DFT results

Task: estimate the r2SCAN on r2SCAN+rVV10 geometries result for a W atom (in F5W; bonded to 5 F, and to 3 Pd of the surface) of the adsorbed product of the step WF6 → WF5* + F* on bare Pd(111) (coverage 0.95 per nm²) (remark: the product may have lower forms).
Answer: Bader charge of W (ground state) 2.85 e, Bader charge of W (with the core hole, counting its charge) 2.45 e and adsorbate's gain of Bader electrons with the core hole (which overstates the charge transfer) 1.20